{"compound": "Li3 O4 Ta1", "space_group": "C2/m, No. 12", "system": "-1% biaxial strain parallel to (001)", "method": "HSE06+BSE", "EB of the lowest-lying direct exciton [eV]": 1.012, "refractive index at λ = 589 nm from the Bethe–Salpeter equation": 2.076}
{"compound": "Ag2 Au1 Sn1", "space_group": "P4/mmm, No. 123", "method": "DFT-LDA", "volume [Å³ per atom]": 18}
{"compound": "ordered Cd0.5Zn0.5Se0.5Te0.5", "space_group": "I212121, No. 24", "system": "at 4 gigapascals", "method": "DFT (r2SCAN)", "volume [Å³ per atom]": 27}
{"compound": "ordered Cd0.5Zn0.5SiSb0.5P1.5", "space_group": "P1, No. 1", "system": "at 6 gigapascals", "method": "MACE-MPA-0 (machine-learned potential)", "lowest zone-center optical phonon frequency (negative if imaginary) [cm^-1]": 51.00}
{"compound": "Br3 Cl1 Pt1", "space_group": "Cc, No. 9", "method": "r²SCAN+D3(BJ)", "volume [Å³ per atom]": 27}
{"compound": "Pt2S3Se", "space_group": "Pm", "method": "TPSS", "remark": "doubtful: it includes the strain energy of another functional's geometry", "E_form [eV per atom]": -0.3}
{"compound": "cuprite Cu2O", "method": "HSE12s", "calculated energy band gap [eV]": 2.3, "experiment": "band gap = 2.1 eV (cuprite)"}
{"compound": "Hf3 S1 Se1", "space_group": "Cmcm, No. 63", "method": "hybrid DFT (HSE06)", "volume [Å³ per atom]": 21}
{"compound": "Mg7 S2 Se3 Te2", "space_group": "R3m, No. 160", "system": "+1% biaxial strain parallel to (0001)", "method": "DFT (PBEsol)", "volume [Å³ per atom]": 27}
{"compound": "ordered In0.5Ga0.5As0.75Sb0.25", "space_group": "P3m1, No. 156", "system": "+1.6% strain applied along the [1-100] axis", "method": "SG4", "elastic strain energy [meV atom⁻¹]": 1.464, "tension-positive uniaxial stress [GPa]": 1.110}
{"compound": "ordered Hg0.75Zn0.25S0.5Te0.5", "space_group": "Pmm2, No. 25", "system": "-2.4% biaxial strain parallel to (001)", "method": "DFT (r2SCAN)", "remark": "without LO-TO splitting", "highest-frequency Γ mode without LO–TO splitting [cm^-1]": 264}
{"compound": "Cl4 O1 Os1 Tl1", "space_group": "C2/m, No. 12", "method": "rVV10", "B0 [GPa]": 38}
{"compound": "Au2 Lu1 O6 Sc1", "space_group": "P2/m, No. 10", "system": "cell parameters taken from ScGaAu2O6", "method": "DFT (PBEsol)", "remark": "doubtful", "average ε∞": 7.093, "isotropically averaged refractive index n(λ → ∞)": 2.663}
{"compound": "CaNiSi", "space_group": "P4/nmm", "method": "hybrid DFT (HSE06)", "E_form [eV per atom]": -0.5}
{"compound": "Ag5 F8 Sc1", "space_group": "C2/m, No. 12", "method": "DFT (r2SCAN)", "Voigt–Reuss–Hill shear modulus [GPa]": 6.93, "modulus of elasticity (Hill average) [GPa]": 19.82, "Hill-averaged Poisson ratio": 0.430, "longitudinal wave velocity of the polycrystalline aggregate [km/s]": 3.160, "aggregate shear-wave velocity VS [km/s]": 1.108}
{"compound": "ordered Ga0.875Al0.125S", "space_group": "P3m1, No. 156", "method": "rVV10", "volume [Å³ per atom]": 22}